With harmonic transition-state theory on rev-vdW-DF2, we obtain for the reaction Ru(CH3C(CH2)CHC(CH2)CH2)* → Ru* + CH3C(CH2)CHC(CH2)CH2* on Ru(10-15) (remark: this method missed its lab check on barriers; an earlier saddle may be higher; no saddle, and the path may rise further) a log10 of the forward rate coefficient in s⁻¹ at 200 °C of 6.7, a log10 of the forward rate coefficient in s⁻¹ at 300 °C of 7.7, a log10 of the forward rate coefficient in s⁻¹ at 400 °C of 8.5 and a common logarithm of the rate constant of the back reaction in s⁻¹ per site, at 300 °C and unit coverages of 6.1. With ωB97X-D3(BJ), we obtain for gaseous Sc(NH2)⁻ (doublet, anion of: amidoscandium) a net Hirshfeld charge on the Sc atom of -0.61 e, an amido ligand charge (Hirshfeld) of -0.39 e, a Hirshfeld spin on Sc of 0.99 and a Hirshfeld-integrated spin density on the amide (NH2) ligand of 0.01. With r2SCAN-D4//ωB97X-D3(BJ), we obtain for the gas-phase dissociative electron attachment e⁻ + ZrOCl2 → ZrCl2⁻ + O (remark: not checked against measurements) a thermochemical onset at 0 K of 6.24 eV. With r2SCAN+rVV10, we obtain for the reaction SiH2Cl* → SiH2* + Cl* (decomposition of an adsorbed fragment; the group's Cl moves to a surface Si atom that is three or more bonds from its site, and its Si atom bonds to a surface Si atom that is bonded to its site) at two neighbouring rebonded atoms at a step's foot (Si-SiH2Cl and Si-Cl) on otherwise adsorbate-free Si(001)-(2×1) slab containing rebonded SB steps (periodic surface cell, 4.73 nm²) (remark: not checked against measurements; a bare dimer is flat rather than buckled in some state; its electronic state is in doubt; the steps were kept buckled, though a level form with spins is lower in some methods) a reaction energy to the product, at the best site found of -0.95 eV. With transition-state theory on rev-vdW-DF2//r2SCAN+rVV10, we obtain for MoCl5 adsorbed on a full inhibitor layer of (dimethylamino)trimethylsilane (bound by SiMe3(NMe2) + H* → SiC3H9* + C2H7N; 2.5 per nm²) on amorphous Si2N2O with surface coverages of 1.7 nm⁻² for NH2, 3.4 nm⁻² for OH and 3.4 nm⁻² for NH (1.18 nm² surface unit cell, gas-phase pressure of 10 Pa) (remark: not checked against measurements; one patch of a glass that a learned potential made; the slab has a lower form; with estimated vibrations) a log₁₀ of the equilibrium fractional surface coverage of the undissociated molecule at 400 °C, reactions excluded of -9.6. With CCSD(T)//ωB97X-D3(BJ), we obtain for the gas-phase dissociation TiHF → TiH + F (remark: not checked against measurements) a bond dissociation energy at 0 K of 6.48 eV. Calculations on the C–vacancy complex in Ti (titanium) (space group P6_3/mmc, No. 194) (C coordinated by 6 Ti) with r2SCAN yield a minimum C-Ti distance of 2.06 Å, a C distance to the closest unrelaxed Ti site (occupied sites only) of 2.00 Å and a d(C–nearest vacant Ti site) of 3.5 Å. With rev-vdW-DF2//r2SCAN+rVV10, we obtain for the reaction HfH3* + F* + SiH4(g) → HfH4* + SiH3F(g) at a top Hf atom (originally bonded to 6 F) on (100) HfF4 surface (1.52 nm^2 surface supercell) (remark: not checked against measurements) an energy change on ligand uptake of 0.90 eV. Calculations on Cu adatom on CuAl(001) (C2/m, Al/Cu-terminated) (ideal surface cut, minimum-energy termination, setting with β = 125°) with PBEsol + transition-state theory with r2SCAN vibrations (remark: the same calculation in r2SCAN missed its lab check on pure metals' adatoms) yield a log10 of the defect diffusion coefficient along [0-10] in cm²/s at 300 °C of -9.6, a base-10 logarithm of the surface mass-transport coefficient δD in cm³ s⁻¹ in the [0-10] direction at 100 °C, stoichiometric material of -32.4, a base-10 logarithm of the surface mass-transport coefficient δD in cm³ s⁻¹ in the [0-10] direction at 300 °C, stoichiometric material of -24.6 and a base-10 logarithm of the surface mass-transport coefficient δD in cm³ s⁻¹ in the [0-10] direction at 400 °C, stoichiometric material of -22.4. Calculations on an F atom (bonded to Si; one of 2 alike) of intact adsorbed SiF4 on pristine AlN(10-10) (surface coverage 1.08 nm⁻²) with HSE06 ΔSCF on r2SCAN+rVV10 geometries (remark: not checked against measurements; at best metastable, as a reacted form is lower; less sure, as electrons probably drifted into a level that the hole pulls down) yield a chemical shift ΔEb of the fluorine 1s binding energy relative to fluorine bonded to silicon in SiF4 vapour of -0.54 eV. With harmonic transition-state theory on rev-vdW-DF2, we obtain for the reaction SiF* + H* → HF* + Si* on Si-terminated PtSi(011) (axes b < a < c) (remark: this method missed its lab check on barriers) a common logarithm of the rate constant of the forward reaction in s⁻¹ per site, at 200 °C and unit coverages of -7.5, a common logarithm of the rate constant of the forward reaction in s⁻¹ per site, at 300 °C and unit coverages of -3.9, a common logarithm of the rate constant of the forward reaction in s⁻¹ per site, at 400 °C and unit coverages of -1.3 and a common logarithm of the rate constant of the back reaction in s⁻¹ per site, at 300 °C and unit coverages of 11.5. Calculations on an O atom (bonded to 2 In and 1 Zn; 3.61 Å from the defect) at an O vacancy (charge +2; the missing O was bonded to 1 Ga and 2 Zn; nearest metals Zn at 1.9 Å, Zn at 2.1 Å, Ga at 2.6 Å, Ga at 3.1 Å and Zn at 3.2 Å) in a-In–Ga–Zn–O with cation ratio In:Ga:Zn = 1:1:2 with r2SCAN (remark: such values missed their lab check; a learned potential made the glass) yield a C_Q (e²qQ/h) of ¹⁷O of 5.15 MHz and an electric field gradient asymmetry parameter of 0.60. Calculations on the band of the bend of NH bonded to Hf and Si (one mode per cell) at the reacting site after the step N-H* + Hf(MeCp)2Me(OMe) → N-Hf(MeCp)2(OMe)* + CH4 on β-Si3N4(0001) functionalized with NH2 at 6.0/nm² and NH at 6.0/nm² (supercell cross-section 1.5 nm²) with r2SCAN+rVV10 (remark: the product may have lower forms) yield an assigned motion's contribution to the vibrational band of 77 %. Calculations on tetragonal (P42/nmc) HfO2 with Y on 6.25% of the cation sites and compensating vacancies on 1.56% of the O sites (clamped to the polar phase's (001) plane at -1% biaxial strain, in its own lowest orientation, one quasi-random Hf30Y2O63 cell) with r2SCAN+rVV10 yield a density ρ of 10.310 g/cm3 and an effective infrared-active mode frequency of 171 1/cm. With HSE06, we obtain for interstitial O in a stack of amorphous Al2O3 between Mo(110) electrodes with 6.2 more O per nm² (interface 2, 1.1 Å from the electrode's surface plane, 8.9×10¹³ /cm²) (remark: one site in one model) a number of electrons donated to the metal gate by the defect, Bader partitioning of -1.07 and a charge state of the O atom by Bader charge partitioning of -1.36 e. Calculations on a Hf monovacancy in HfSiO4 (hafnium(IV) silicate) (space group I4_1/amd, No. 141) (total magnetic moment 2 μB for q = +2 and 1 μB for q = +1, metastable configuration at q = +1) with HISS (remark: such values missed their lab check) yield a ΔE_rel at q = +2, initial geometry q = +1 of 1.56 eV, a Huang–Rhys factor on the q = +2 potential energy surface, starting from the q = +1 structure of 38, an energy of the effective phonon mode at charge +2, 1D configuration coordinate for the +2/+1 transition of 36 meV, a ΔE_rel at q = +1, initial geometry q = +2 of 1.65 eV, a Huang–Rhys factor on the q = +1 potential energy surface, starting from the q = +2 structure of 34 and an energy of the effective phonon mode at charge +1, 1D configuration coordinate for the +2/+1 transition of 44 meV. Calculations on a C atom (bonded to 3 H and C) of intact adsorbed butanal on pristine TiN(100) (surface coverage 0.86 nm⁻²) with r2SCAN ΔSCF on r2SCAN+rVV10 geometries (remark: not checked against measurements; the hole is probably overscreened in this small cell; a charge-transfer final state, so the main line may lie higher) yield a core-level C 1s binding-energy shift (relative to C bonded to 3 H and C in gaseous butanal, after adding the adsorbate-free surface's work function) of -2.00 eV and a final-state (screening) part of the C 1s shift (relative to C bonded to 3 H and C in gaseous butanal, after adding the adsorbate-free surface's work function) of -1.46 eV. With a collision-limit estimate on PBE0-D3(BJ) with Lindemann falloff, we obtain for the gas-phase reaction CH2C(NH2)NH2 → CH2CNH2 + NH2 (remark: not checked against measurements) an upper bound on the rate constant as log10(k/s⁻¹), 300 °C, 100 Pa N2 of -18.6. Calculations on the (501) facet of Rh (elemental rhodium) (space group Fm-3m, No. 225) (vicinal to (100), no surface reconstruction) with r2SCAN+rVV10 on rescaled PBEsol geometries (remark: not checked against measurements) yield a surface energy γ of 3.2 J/m². With PBE0-D3(BJ) on r2SCAN+rVV10 geometries, we obtain for the reaction Si-N + HBr → Si-Br + H-N of one molecule with one Si-N bond in hydrogenated amorphous silicon nitride (SiN:H) with 20% H (modelled as Si44N62H26) (at one 1.79 Å bond picked for a low product and as typical, with the attacked Si bonded to 1 H and 3 N, and the leaving N to 1 H and 2 Si at angles of 109° and 136° to the bond) (remark: the glass is a bond-switching model) a calculated Γ-point band gap of the cell before the molecule is introduced of 6.19 eV. Calculations on a Ga atom (bonded to 4 N at 1.93 to 1.96 Å; 1.7 Å into the GaN from the interface at the N face (000-1) of GaN) in a stack of Al2O3 on GaN(0001) with r2SCAN ΔSCF on HSE06 geometries (remark: atoms' shifts narrowly missed their lab check; one small model of the interface; the glass has partly ordered) yield a ΔBE(Ga 2p) vs. the GaN interior mean of 0.12 eV. Calculations on the formation of surface-bound ethylcyclopentadienyl and SiI3 from adsorbed cyclo[C(CH2CH3)(SiI3)CHCHCHCH] on the Si termination of CoSi2(111) with harmonic transition-state theory on optB88-vdW//rev-vdW-DF2 (remark: the same calculation in rev-vdW-DF2 missed its lab check on barriers) yield a log10 of the forward rate coefficient in s⁻¹ at 200 °C of 3.2, a log10 of the forward rate coefficient in s⁻¹ at 300 °C of 4.8, a log10 of the forward rate coefficient in s⁻¹ at 400 °C of 5.9, a common logarithm of the rate constant of the back reaction in s⁻¹ per site, at 300 °C and unit coverages of -4.7 and a log10 of the reactive sticking probability at 300 °C of -5.7. With transition-state theory on rev-vdW-DF2//r2SCAN+rVV10, we obtain for the reaction OH* + OctSH → C8H17S* + H2O (OctSH = 1-octanethiol) on amorphous Al2O3 with 7.2 OH per nm² (2.22 nm² cell, gas at 10 Pa) (remark: this method missed its lab check on sticking probabilities; a lower path may exist; one patch of a glass that a learned potential made; the slab has a lower form) a common logarithm of the net per-site reaction rate in s⁻¹ at 150 °C, competition from other reactions ignored of -2.5, a common logarithm of the net per-site reaction rate in s⁻¹ at 250 °C, competition from other reactions ignored of -2.7, a common logarithm of the net per-site reaction rate in s⁻¹ at 350 °C, competition from other reactions ignored of -2.8 and a common logarithm of the net per-site reaction rate in s⁻¹ at 450 °C, competition from other reactions ignored of -2.8. Calculations on an O atom (bonded to 2 In and 2 Ga; to 1 In and 2 Ga without the defect; 3.30 Å from the defect) at an O vacancy (charge 0; the missing O was bonded to 2 In and 1 Ga; nearest metals In at 1.8 Å, In at 2.3 Å, Ga at 3.0 Å, Ga at 3.1 Å and Ga at 3.3 Å) in In-Ga-O in the amorphous phase (In:Ga at. ratio 1:1) with HSE06 on r2SCAN geometries (remark: such values missed their lab check; a learned potential made the glass; the sign means little, as η is near 1) yield a C_Q (e²qQ/h) of ¹⁷O of -1.41 MHz. With r2SCAN-D4//PBE0-D3(BJ), we obtain for gaseous TaI (remark: spin-orbit coupling is treated only roughly; a ground state's spin is unsure) an energy of the quintet relative to the triplet of -12.0 kJ/mol and an energy of the broken-symmetry singlet relative to the triplet of 22.4 kJ mol⁻¹. Calculations on N2_ad → 2 N_ad on Mo(110) with a preadsorbed Si layer of 16.9 atoms nm⁻² (cell cross-section 1.12 nm^2) with rev-vdW-DF2 (remark: the barrier may be too high, as the path starts above the reactants' lowest state; a lower path, on which other bonds change too, may exist) yield a N–N distance at the transition state (breaking bond) of 1.98 Å, an abs(ν_imag) at the TS, rigid slab of 462 1/cm, a net Bader charge of the adsorbate at the transition state of -3.22 e and a ZPE correction to the forward barrier of 0.00 eV. With r2SCAN+rVV10, we obtain for the etch step (*Ge)2(*GeCl)GeCl + Cl2(g) → (*Ge)(*GeCl)GeCl2 + *GeCl (Cl2 breaking the Ge-Ge back bond) on Ge(100)-(2×1) passivated with one Cl per dimer atom (two per dimer) (1.28 nm^2 surface supercell) a length of the new Ge-Cl bond in the product (shorter of two) of 2.18 Å and a length of the new Ge-Cl bond in the product (longer of two) of 2.24 Å. Calculations on CaHg3 (space group P6_3/mmc, No. 194) (r2SCAN-optimized geometry) with r2SCAN+SOC + Boltzmann transport with a constant relaxation time (remark: the same calculation in r2SCAN missed its lab check on Hall coefficients for a constant mean free path; a component's sign depends on the scattering that is assumed) yield a weak-field ordinary Hall coefficient at 295 K with the magnetic field along the a axis of -2.11 ×10⁻¹⁰ m³/C, a 295 K low-field ordinary Hall coefficient (B along c, electrons negative, holes positive) of -0.536 ×10⁻¹⁰ m³/C and an ordinary Hall coefficient R0 in the weak-field limit at 295 K, averaged over directions (negative for electron-like carriers) of -1.58 ×10⁻¹⁰ m³/C. With LAK on r2SCAN geometries, we obtain for an O atom (bonded to 1 Ga and 2 Zn; 3.41 Å from the defect) at interstitial H (charge +1; as a hydroxyl; nearest metals Zn at 2.3 Å, Ga at 2.5 Å, Zn at 2.6 Å, Ga at 2.7 Å and Zn at 3.4 Å) in am-InGaZnO4 (remark: such values missed their lab check; a learned potential made the glass) a C_Q (e²qQ/h) of ¹⁷O of 4.85 MHz. Calculations on wurtzite AlN with 16.7% Sc on the cation sublattice ((0001) thin film under -1% biaxial strain, one quasirandom Al40Sc8N48 supercell) with r2SCAN+rVV10 yield a Bader charge of Al (average) of 2.50 e, a Bader charge of Sc (average) of 1.88 e and a Bader charge of N (average) of -2.40 e. Calculations on the dissociative attachment process e + WFCl4 → Cl⁻ + WFCl3 in the gas phase with B2GP-PLYP-D3(BJ)//ωB97X-D3(BJ) (remark: not checked against measurements) yield a thermochemical onset at 0 K of -0.36 eV. With HSE06 at r2SCAN's lattice, we obtain for the complex formed by a substitutional Al impurity at the Y site and interstitial H in C-type yttrium sesquioxide (charge +1, C1 symmetry, local vibrational mode: the highest of 6, mainly a stretch of O-H) (remark: the structure may be metastable in r2SCAN; rough, as the stretch pulls hard on its neighbours) a harmonic vibrational frequency of 3408 1/cm.